DFT results

Task: estimate the r2SCAN+rVV10 shifted to the HSE06 gap result for C32H28CuN4O8 (space group P-1, triclinic).
Answer: principal refractive index at 589 nm (26° from b) 1.60, refractive index (589 nm, nearly ⊥ ab plane) 2.99 and RI at 589 nm (vibration direction 31° from a) 3.07